DFT results

HSE06 hybrid DFT gives NbVW2 in Fm-3m, #225 a density of states within about 0.2 eV of the Fermi energy of 0.670 states/eV per atom and a Fermi velocity averaged over the Fermi surface of 6.685 10⁵ m/s. GGA-PBEsol predicts that Ir2PdZn3 in Cmmm, #65 has a density of states within about 0.2 eV of the Fermi energy of 0.460 states/eV per atom, a G_Hill of 84.37 GPa, a modulus of elasticity (Hill average) of 223.7 GPa, a Voigt-Reuss-Hill Poisson ratio ν_VRH of 0.326, a polycrystalline longitudinal sound velocity of 4.803 km/s and a shear sound speed (polycrystalline) of 2.443 km/s. DFT-LDA gives VMo3N4 in P-6m2, #187 (+1.2% shear, axes [0001] and [1-100]) a density of states within about 0.2 eV of the Fermi energy of 0.374 states/eV per atom. DFT-LDA predicts that NiAu2CuSn2 in Immm (at 4 GPa) has a density of states within about 0.2 eV of the Fermi energy of 0.417 states/eV per atom.